{"formula": "AgInAsCl", "sg": "P3m1, #156", "xc": "DFT-PBEsol", "elastic constant C13 [GPa]": 28.34, "elastic constant C33 [GPa]": 64.75, "elastic constant C44 [GPa]": 10.49, "Poisson's ratio (Voigt–Reuss–Hill average)": 0.348}